[r²SCAN with independent particles and HSE06's gap, at long wavelengths] Ge2SiH2SeCl2 (space group #14): zero-frequency birefringence at the independent-particle level = 0.372, n(0) (IPA) = 2.19
[r²SCAN+rVV10 with independent particles and HSE06's gap, at long wavelengths] In3Ga9O17 (space group #194): zero-frequency birefringence at the independent-particle level = 0.017, n(0) (IPA) = 1.93
[r²SCAN with independent particles and G0W0's gap, at long wavelengths] Mg2ScAsSe2 (space group P3m1): zero-frequency birefringence at the independent-particle level = 0.133, n(0) (IPA) = 2.78
[r²SCAN with independent particles and HSE06's gap, at long wavelengths] Na2Tl12TiNb6O24 (space group #12): zero-frequency birefringence at the independent-particle level = 0.070, n(0) (IPA) = 2.07